Calculated properties

- tetragonal tellurium tetraiodide (TeI4) [I4_1/amd, no. 141], (001) plane strained biaxially by -2.4%: SevenNet-0+D3(BJ) (machine-learned potential) E_strain 2.304 meV/atom, avg. in-plane stress (+ = tension) -0.397 GPa
- trigonal In4Al2P5As [P3m1, no. 156], (0001) plane strained biaxially by +0.8%: PET-OMAD-S (machine-learned potential) E_strain 1.289 meV/atom, avg. in-plane stress (+ = tension) 1.078 GPa